amorphous Si₃N₄ film surface with NH₂ and NH site densities of 4.3 and 4.3 nm⁻², respectively, H2O adsorbed on a full inhibitor layer of methanesulfonic acid (bound by MeSO3H + NH2* → CH3SO3* + NH3; 3.4 per nm²), 1.16 nm² cell; transition-state theory on rev-vdW-DF2//r²SCAN+rVV10 (remark: r2SCAN+rVV10 missed its lab check on layers' densities and losses; one patch of a glass that a learned potential made; the slab has a lower form); Arrhenius activation energy of molecular desorption (250 °C): 0.44 eV; log10 of the rate constant of molecular desorption in s⁻¹ (150 °C): 10.3; log10 of the rate constant of molecular desorption in s⁻¹ (250 °C): 11.3; log10 of the rate constant of molecular desorption in s⁻¹ (350 °C): 12.0; log10 of the rate constant of molecular desorption in s⁻¹ (450 °C): 12.5
W(110) with adsorbed CF₃; rev-vdW-DF2 (remark: some starts fell apart, so it may be short-lived); net Bader charge on the adsorbate: -0.71 e; work function change on adsorption (one adsorbate per 1.14 nm²): 0.09 eV; highest harmonic wavenumber of the adsorbate: 1091 cm-1
gaseous TaClBr⁻, triplet, anion of: bromochlorotantalum; ωB97X-D3(BJ) (remark: a ground state's spin is unsure); Ta-Cl distance: 2.338 Å; Ta-Br distance: 2.493 Å; Br-Ta-Cl angle: 179 degrees
RuO(dmpd) adsorbed on Ru(10-15), dmpd: 2,4-dimethylpentadienyl; rev-vdW-DF2 (remark: this method missed its lab check); formation energy (against Ru(s), CH4(g), H2O(g) and H2(g)): 3.66 eV